Compound	Symmetry	Case	Theory	V/N [Å^3/atom]
MgSnZn₂O₄	P-42m	-	GGA-PBEsol	13.5
GeSi₃	Cm	-1% biaxial strain in the (001) plane	PET-OMAD-S (machine-learned potential)	20.3
AuPd₃	I4/mmm	-	GGA-PBEsol	15.1
TaReS₃Se	P3m1	-	PBE+D3(BJ)	18.6